First-principles data

SrV3O7 (Pmmn, #59), Fe_V defect (10-fold site), 16.7% Fe doping
functional: HSE06 hybrid DFT
a: 5.283 angstrom
lattice parameter b: 10.35 angstrom
c: 5.661 angstrom
⟨dNN⟩ at the dopant site: 1.708 angstrom
atomic volume change ΔΩ/Ω0: 0.603 %

LaRuIrGa2 (I-4m2, #119)
functional: vdW-DF-cx
remark: doubtful: it includes the strain energy of another functional's geometry
E_f: -0.5 eV atom⁻¹

Ca2MnI6, neutral Mn-on-Ca antisite in a sheet, 36-atom cell
functional: HSE06 hybrid DFT
calculated widest gap in the density of states around EF: 4.123 eV
calculated electronic gap between occupied and empty levels: 4.123 eV
net spin magnetisation per cell: 25 μB
highest spin magnetic moment among all atomic sites: 4.565 μB

Sr2RuGa3 (P63/mmc), neutral Sr vacancy, 36-atom cell
functional: HSE03
electronic DOS in a window of about ±0.4 eV centered on the Fermi energy: 0.489 states/eV per atom

BaSrPd2Zn2 (P-3m1, #164), Mg_Zn defect, substitution level 1/8
functional: DFT (PBEsol)
electronic DOS in a window of about ±0.4 eV centered on the Fermi energy: 0.416 states/eV per atom

FeCuAs2O6 (R3, #146)
functional: HSE06 hybrid DFT
remark: doubtful
magnetic moment: 0.3 μ_B/atom

Ti4CO5 (C2/m), (100) surface, 18.3 Å film
functional: OFR2
electronic DOS in a window of about ±0.2 eV centered on the Fermi energy: 0.344 states/eV per atom

Mn7As2P2 (Amm2, #38)
functional: PET-OMat-S (machine-learned potential)
S-wave velocity of the polycrystalline material: 2.935 km/s
Debye temperature from elastic wave velocities: 415.4 K

CuAlTe2 (I-42d), Rh substituting for Al, 1 in 8
functional: r2SCAN meta-GGA
a: 6.068 angstrom
c: 11.79 angstrom
average nearest-neighbor distance at the 4-coordinate dopant site: 2.565 angstrom
atomic volume change ΔΩ/Ω0: -1.098 %

cubic GaN
functional: DD-RSH-CAM
median photon energy hν for optical transitions: 9.654 eV

CdGaAsS (R3m, #160)
functional: PBEsol+D3(BJ)
mh* (harmonic average over directions): 0.081 m₀

Au3CuIn, (100)-oriented slab, ~8 Å thick, indexed on the ordered crystal's axes, outermost In replaced by Sn
functional: vdW-DF3-opt1
WF: 4.8 eV